Computed values

r2SCAN with spin–orbit coupling predicts that free carriers (electrons) in Ag5(AsO4)F2 (space group Amm2, #38) (remark: The undoped crystal's own electrons and holes change the coefficient by 10 μV/K or more up to 10¹⁹ per cm³ at 300 K, up to 10¹⁹ at 600 K and up to 10²⁰ at 900 K, and the second set's often at heavier doping and lower temperature too. Those values hang on the gap, and on giving electrons and holes the same relaxation time. r2SCAN usually makes a gap too narrow. HSE06 gives these bands a gap of 1.15 eV) has a maximum PF/τ at room temperature of 2.2 ×10¹⁰ W/(m K² s), a maximum PF/τ at 600 K of 6.0 ×10¹⁰ W/(m K² s) and a maximum PF/τ at 900 K of 11 ×10¹⁰ W/(m K² s). r2SCAN gives Zr2Pt2GaBi (space group I-42d, #122) (at 300 K) a frequency at 50% cumulative lattice thermal conductivity for 100 nm grains of 59 cm^-1 and a frequency at 90% cumulative lattice thermal conductivity for 100 nm grains of 119 cm^-1. r2SCAN+U and HSE06 predicts that CuMnSbO6 (space group P42nm, #102) (remark: signs depend on the cell's orientation) has a piezo coefficient d15 of 0.6 pC/N, a piezo coefficient d31 of 0.0 pC/N and a piezo coefficient d33 of -0.1 pC/N. r2SCAN+rVV10 and r2SCAN gives Ca3SnTe4 (space group P4/mmm, #123) a strongest infrared line wavenumber of 12 cm^-1, an IR intensity of the most intense mode of 1450 km/mol, a summed IR intensity ΣI_IR of 3363 km/mol and a max. polar LO freq. of 210 cm^-1. r2SCAN gives RuSeS (space group P213) a specific heat capacity at constant volume c_V (T = 298 K) of 0.309 kJ/(kg K). r2SCAN gives chalcopyrite silver indium disulfide a max. polar LO freq. of 344 cm^-1. r2SCAN predicts that AgCrTeO6 (space group Cc, #9) (at 300 K) has a wavenumber below which vibrational modes carry 50% of the heat current of 62 cm^-1 and a wavenumber below which vibrational modes carry 90% of the heat current of 158 cm^-1. r2SCAN gives teepleite (Na2[B(OH)4]Cl) (at 300 K) a lattice contribution to the thermal conductivity along a within one grain of size 100 nm of 2.6 W/(m·K), a b-axis κ_ph within one 100 nm crystallite of 2.6 W/(m·K) and a phonon thermal conductivity in the c direction inside one 100 nm grain of 2.5 W/(m·K).